Computed values

| crystal | symmetry | case | functional | remark | result |
|---|---|---|---|---|---|
| bixbyite In$_2$O$_3$ | Ia$\bar{3}$ | N–Ge complex (N$_{O}$–Ge$_{In}$), charge +1, spin 1/2, on the In site with 6 O at a mean 2.18 Å, about C1 symmetry, nucleus: In with 5 O at 2.13 to 2.32 Å and 1 N at 2.25 Å, 2.25 Å from the atom with the most spin | PBEsol on HSE06 geometries | this charge is never the stable one | ¹¹⁵In nuclear quadrupole coupling constant 99.6 MHz; Voronoi spin population of the atom -0.005 electrons |
| InGaZnO$_4$ | P2/m | Ga monovacancy, Ga and Zn ordered in rows, charge 0, spin 1/2, about C1 symmetry, nucleus: In with 6 O at 2.13 to 2.22 Å, 4.74 Å from the atom with the most spin | HSE06 hybrid DFT | the state is in doubt; the sign means little, as η is near 1 | ¹¹⁵In nuclear quadrupole coupling constant 149 MHz; η$_Q$ 0.99 |
| alpha-Al$_2$O$_3$ | - | In-on-Al substitution, charge -1, spin 1/2, about C3 symmetry, nucleus: In with 6 O at 2.10 to 2.34 Å, part of the defect and with the most spin | r²SCAN on HSE06 geometries | this charge is never the stable one | ¹¹⁵In nuclear quadrupole coupling constant 148 MHz; Voronoi spin population of the atom 0.395 electrons |